Computed values

| Formula | System | Theory | Remark | Gallium-69 contact hyperfine constant [MHz] | Dipolar hyperfine coupling T(⁶⁹Ga) (A∥ = A_iso + 2T) [MHz] |
|---|---|---|---|---|---|
| hexagonal gallium(III) nitride | (Fe_{Ga} + V_{Ga}) complex, charge -3, spin 5/2, about C1 symmetry, nucleus: Ga with 4 N at 1.85 to 1.99 Å, 3.14 Å from the atom with the most spin | HSE06 | the isotropic part lacks core polarization | 19.1 | 1.57 |